Computed values

r²SCAN+rVV10 predicts that (Lu, Ta):Hf₀.₅Zr₀.₅O₂, antipolar orthorhombic Pbca, Lu/(all cations) = 3.12%, Ta/(all cations) = 3.12% (zero stress, one Hf₁₅Zr₁₅LuTaO₆₄ special quasirandom structure (SQS)) (remark: not checked against measurements) has an energy relative to the polar Pca21 phase of -17.1 meV per formula unit.
r²SCAN gives Nd-doped monoclinic HfO₂ (P21/c) with Nd on 12.5% of cation sites and charge-compensating vacancies on 3.12% of O sites (zero stress, one Hf₂₈Nd₄O₆₂ special quasirandom structure (SQS)) (remark: not checked against measurements; the polar phase is strongly distorted) an energy relative to the polar Pca21 phase of -26.8 meV per formula unit.